{"formula": "O3-NaScO2", "sg": "R-3m", "case": "(11-20) surface, 9.4 Å film", "xc": "GGA-PBEsol", "surface energy [J/m2]": 1.53}
{"formula": "AlBNSb", "sg": "R3m", "case": "V_B^{×} defect, 28-atom simulation cell", "xc": "GGA-PBEsol", "mean outward NN displacement Δr around the defect [Å]": 0.232, "maximum host-atom displacement Δr_max [Å]": 0.232}